DFT results

Calculations on an Al atom (bonded to 1 O at 1.82 Å, 1 C at 2.04 Å and 2 Al at 2.49 to 2.52 Å; 1.2 Å from the defect's centre; 1.2 Å into the amorphous Al2O3 from the interface at the C face (000-1) of 4H-SiC) at an O vacancy (charge -2; 1.8 Å into the amorphous Al2O3 from the interface at the C face (000-1) of 4H-SiC) in a stack of Al₂O₃/4H-SiC(0001) stack with HSE06 ΔSCF (remark: atoms' shifts narrowly missed their lab check; one small model of the interface; the frozen core made Al's shifts 12% off in test molecules) yield an Al 2p chemical shift relative to the same atom in the absence of the defect of -3.37 eV. With PBEsol ΔSCF on HSE06+D3(BJ) geometries, we obtain for an Al atom (bonded to 3 O at 1.68 to 1.92 Å and 1 F at 1.77 Å; bonded to the added F; 2.5 Å into the amorphous Al2O3 from the interface) at an O dangling bond (backed by two Al) with F in place of the O (charge 0; 2.0 Å into the amorphous Al2O3 from the interface) in a stack of amorphous Al₂O₃ film on a monolayer of MoS₂ (remark: atoms' shifts narrowly missed their lab check; one small model of the interface; the frozen core made Al's shifts 12% off in test molecules) an Al 2p chemical shift relative to the same atom in the absence of the defect of 0.28 eV, an Al 2p binding-energy shift excluding final-state screening, vs. the same atom with no defect of 0.21 eV and a final-state term of ΔEB(Al 2p) relative to the same atom in the defect-free model of 0.07 eV.